Calculated properties

monoclinic HfO2 in P21/c, Nb on Hf's site next to interstitial O, charge 0, spin 1/2, about C1 symmetry, nucleus: Hf with 8 O at 2.06 to 2.34 Å, 2.11 Å from the atom with the most spin; PBEsol on HSE06 geometries (remark: this charge is never the stable one); net unpaired spin inside the atomic Voronoi polyhedron -0.011 electrons
4H-silicon carbide, B-on-C substitution next to F at an interstitial site, 4H polytype, charge -1, spin 1/2, on the quasi-cubic site of C, about Cs symmetry, nucleus: C with 4 Si at 1.88 to 1.90 Å, 3.04 Å from the atom with the most spin, mean of 2 alike; r2SCAN on HSE06 geometries (remark: this charge is never the stable one); net unpaired spin inside the atomic Voronoi polyhedron 0.026 electrons
HZO (HfZrO4) in No. 7, La-on-Zr substitution next to an O-site vacancy, polar orthorhombic phase, Hf and Zr in alternate (001) planes, charge 0, spin 1/2, on the O site with 1 Hf and 2 Zr at a mean 2.11 Å, about C1 symmetry, nucleus: Hf with 7 O at 2.03 to 2.26 Å, 3.51 Å from the atom with the most spin; r2SCAN on HSE06 geometries; net unpaired spin inside the atomic Voronoi polyhedron 0.007 electrons
silicon (Si), Au at a substitutional site next to Ge at a substitutional site, charge +1, spin 1, about Cs symmetry, nucleus: Au with 3 Si at 2.43 Å and 1 Ge at 2.57 Å, part of the defect and with the most spin; r2SCAN on HSE06 geometries (remark: the ground state is unsure); net unpaired spin inside the atomic Voronoi polyhedron 0.325 electrons